DFT results

* tetragonal Mn2TcSi [I4/mmm]: r2SCAN meta-GGA magnetic moment 0.08 μB per atom